Simulation summary

monoclinic GeSn$_2$N$_4$ (Pm, monoclinic), 2 GPa
functional: GGA-PBEsol
average electron effective mass: 0.15 mₑ

orthorhombic Rb$_2$PbO$_3$ (Cmc2$_1$, orthorhombic), (001) in-plane biaxial strain of -3%, no out-of-plane cell relaxation
functional: HSE06@PBE
theoretical E$_g$ (direct): 2.838 eV

tetragonal NbTiN$_2$ (P4/mmm, tetragonal), lattice parameters set to HfTiN$_2$ values
functional: rev-vdW-DF2
Debye temperature from elastic wave velocities: 713.5 K

YInAlN3 (P3m1), -2% biaxial strain in the (0001) plane
functional: r²SCAN
hole eff. mass (directional harmonic avg.): 0.693 mₑ